{"formula": "SnRh2ZnO6", "sg": "P21, no. 4", "xc": "r2SCAN+rVV10", "V/N [Å^3/atom]": 11.3}
{"formula": "Al2CoGe", "sg": "C2/m, no. 12", "case": "without spin polarization", "xc": "r2SCAN", "V/N [Å^3/atom]": 14.6}
{"formula": "FeSr2LiN2", "sg": "P42/mmc, no. 131", "xc": "r2SCAN", "V/N [Å^3/atom]": 18.1}
{"formula": "Ga6Mg4Te13", "sg": "I-43m, no. 217", "xc": "r2SCANh", "V/N [Å^3/atom]": 37.0}
{"formula": "Al4Ni3Tc7V7B14", "sg": "Amm2, no. 38", "xc": "r2SCAN", "V/N [Å^3/atom]": 9.9}
{"formula": "WCo2B", "sg": "Cmcm", "xc": "r2SCAN", "V/N [Å^3/atom]": 10.1}
{"formula": "V2NbSe3", "sg": "Cmcm, no. 63", "xc": "r2SCAN+rVV10", "V/N [Å^3/atom]": 18.6}
{"formula": "Zn2Y2O5", "sg": "Pbcn, no. 60", "xc": "r2SCAN", "V/N [Å^3/atom]": 13.4}
{"formula": "Sn2Ge", "sg": "P-1, no. 2", "xc": "r2SCAN", "V/N [Å^3/atom]": 30.9}
{"formula": "ordered In0.5Ga0.5BO3", "sg": "R-3, no. 148", "xc": "r2SCAN", "V/N [Å^3/atom]": 9.5}
{"formula": "SrZr2O5", "sg": "P-62m", "xc": "r2SCAN", "V/N [Å^3/atom]": 15.1}
{"formula": "Mo2Ni3N4", "sg": "P-31m, no. 162", "xc": "r2SCAN", "V/N [Å^3/atom]": 9.8}
{"formula": "RuZrCu2O6", "sg": "Pmn21, no. 31", "xc": "r2SCAN", "V/N [Å^3/atom]": 10.9}
{"formula": "BiAuCs2", "sg": "P21/m, no. 11", "xc": "r2SCAN", "V/N [Å^3/atom]": 45.8}
{"formula": "ScY2N3", "sg": "C2/m, no. 12", "xc": "r2SCAN", "V/N [Å^3/atom]": 13.8}
{"formula": "MnHf4Sb2", "sg": "I4/mcm, no. 140", "xc": "r2SCAN", "V/N [Å^3/atom]": 22.1}